First-principles data

| crystal | space group | theory | N(E) within ~0.2 eV of EF [states/eV per atom] |
|---|---|---|---|
| Ta2MoSe2Te4 | P3m1 | vdW-DF-C09 | 0.719 |